Calculated properties

Task: estimate the RPBE//r2SCAN+rVV10 result for the ligand transfer F* + Ga(CH3)3 → CH3* + GaF(CH3)2, which hands CH3 to a top Hf atom (originally bonded to 6 F) on HfF4(100) surface (1.52 nm² surface cell) (remark: not checked against measurements).
Answer: energy of the most strongly bound state found (relative to the separated reactants) 0.18 eV and reaction energy (from the most strongly bound state found to the separated products) 0.85 eV

Task: estimate the ωB97M-V//r2SCAN+rVV10 result for the ligand transfer F* + AlCl(CH3)2 → Cl* + AlF(CH3)2, which hands Cl to a top Cd atom (originally bonded to 7 F) on CdF2(111) surface (1.50 nm² surface cell) (remark: not checked against measurements).
Answer: energy of the most strongly bound state found (relative to the separated reactants) -2.90 eV and reaction energy (from the most strongly bound state found to the separated products) 1.92 eV